Zn0.4375Mg0.5625S/GaP on Zn0.4375Mg0.5625S(110) by HSE06 + spin-orbit coupling (remark: this method failed a lab check: barrier for electrons) → CBM of GaP relative to Zn0.4375Mg0.5625S -0.0679 eV
NaI(100) (Fm-3m) covered by GeF2(011) (P212121) by r²SCAN+rVV10 with HSE06 band edges → VBM of GeF2 relative to NaI -1.20 eV, CBM of GeF2 relative to NaI -0.523 eV
film of Sr4As2O(001) (I4/mmm) on InSe(0001) (R3m) by r²SCAN+rVV10 → interface separation energy 0.419 J/m², closest atomic contact across the interface 3.34 Å, potential step due to the interface dipole -0.981 eV
film of TiAl(101) (P4/mmm) on KBrO3(11-20) (R3m) by r²SCAN+rVV10 (remark: this method failed a lab check: work of separation) → interface separation energy 6.15 J/m²